DFT results

Compound  Case  Method  Remark  Static permittivity perpendicular to c (at fixed strain)  Static permittivity along c (at fixed strain)
calcium- and tin-codoped wurtzite AlN, with 16.7% and 16.7% of cation sites occupied, respectively  fully relaxed, single Al₃₂Ca₈Sn₈N₄₈ SQS  HSE  -  9.25  11.01
wurtzite Ga0.75Sc0.25N with Y on 8.33% of the cation sites  stress-free, one quasi-random Ga32Sc12Y4N48 cell  r²SCAN+rVV10  not checked against measurements  10.93  13.98
wurtzite ZnO with Mg on 50% of the cation sites  (0001) film at -2% biaxial strain, one quasi-random Zn24Mg24O48 cell  r²SCAN+rVV10  not checked against measurements  6.52  7.25
zinc- and tungsten-codoped wurtzite GaN, with 6.25% and 2.08% of cation sites occupied, respectively  fully relaxed, single Ga₄₄Zn₃WN₄₈ SQS  LDA  not checked against measurements  10.31  11.79
Sb-doped wurtzite AlN with Sb on 4.17% of cation sites  fully relaxed, single Al₄₆Sb₂N₄₈ SQS  r²SCAN+rVV10  -  8.45  10.95
wurtzite GaN with Gd on 4.17% of the cation sites  stress-free, one quasi-random Ga46Gd2N48 cell  LDA  not checked against measurements  10.07  11.17
Ca-doped wurtzite AlN with 18.8% cation substitution and compensating N vacancies on 6.25% of N sites  fully relaxed, single Al₃₉Ca₉N₄₅ SQS  r²SCAN  -  9.36  14.23
calcium- and tin-codoped wurtzite AlN, with 8.33% and 8.33% of cation sites occupied, respectively  fully relaxed, single Al₄₀Ca₄Sn₄N₄₈ SQS  r²SCAN  -  8.61  10.37
lithium- and scandium-codoped wurtzite ZnO, with 8.33% and 8.33% of cation sites occupied, respectively  fully relaxed, single Zn₄₀Li₄Sc₄O₄₈ SQS  r²SCAN  not checked against measurements  8.75  11.13
La-doped wurtzite AlN with La on 8.33% of cation sites  (0001) growth plane, -1% biaxial strain, disorder represented by a single quasi-random Al₄₄La₄N₄₈ supercell  r²SCAN+rVV10  not checked against measurements  9.29  11.15
wurtzite GaN with Be on 8.33% of the cation sites and Zr on 8.33% of the cation sites  stress-free, one quasi-random Ga40Be4Zr4N48 cell  GGA-PBEsol  not checked against measurements  11.03  13.14
calcium- and germanium-codoped wurtzite AlN, with 12.5% and 12.5% of cation sites occupied, respectively  fully relaxed, single Al₃₆Ca₆Ge₆N₄₈ SQS  LDA  -  9.21  10.35
sodium- and gallium-codoped wurtzite ZnO, with 16.7% and 16.7% of cation sites occupied, respectively  fully relaxed, single Zn₃₂Na₈Ga₈O₄₈ SQS  LDA  not checked against measurements; the gap is narrow, which makes responses unsure  9.68  10.03
Ca-doped wurtzite ZnO with Ca on 8.33% of cation sites  (0001) growth plane, -1% biaxial strain, disorder represented by a single quasi-random Zn₄₄Ca₄O₄₈ supercell  r²SCAN  not checked against measurements  8.48  9.47
wurtzite-phase AlN  (0001)-oriented film, +2% biaxial strain  r²SCAN+rVV10  not checked against measurements  8.11  9.54
In-doped wurtzite Ga₀.₇₅Sc₀.₂₅N with In on 2.08% of cation sites  fully relaxed, single Ga₃₅Sc₁₂InN₄₈ SQS  r²SCAN  not checked against measurements  10.51  12.60